Crystal, Space group, Method, Remark, Enthalpy of mixing ΔH_mix from the Pcca end members ScGaO₃ and SbGaO₃ [meV atom⁻¹]
ScSbGa2O6, Pcc2, MACE-MPA-0+D3(BJ) (machine-learned potential), doubtful: the cell and its end members may not have kept one structure, 27.29